Calculated properties

r2SCAN shifted to the HSE06 gap predicts that ZnSi₂₃ (Pm3̄n) has a direct absorption at 589 nm of 6.6 per μm and an efficiency of an ideal solar cell 0.5 μm thick by direct absorption of 31.8 %.

r2SCAN shifted to the HSE06 gap predicts that Ag₃Sn₂Ge₃P₆ (I4̄3m) has a direct absorption at 589 nm of 17 per μm and an efficiency of an ideal solar cell 0.5 μm thick by direct absorption of 14.6 %.